Crystal, Symmetry, Method, Rigidity modulus [GPa], Modulus of elasticity in tension [GPa]
Be2Si8C9, No. 156, r2SCAN, 179, 421
Fe3OF5, No. 65, r2SCAN+U, 43, 115
Ti6TaV3O22, P1, r2SCAN+U, 89, 227
CdPd2Ca, No. 139, r2SCAN, 28, 75
PtCdCu2O4, No. 65, r2SCAN+U, 29, 81
Rh2Mg2B, No. 71, r2SCAN, 36, 100
imiterite (Ag2HgS2), P21/c, r2SCAN, 13, 37
antimony(III) oxychloride, No. 148, r2SCAN+rVV10, 5, 14
RaTlO3, No. 221, r2SCAN, 56, 142
Zr3Mg4Y, No. 229, r2SCAN, 31, 80
GaY4S3, No. 166, PBEsol, 47, 120
YGe3, No. 63, r2SCAN+rVV10, 60, 145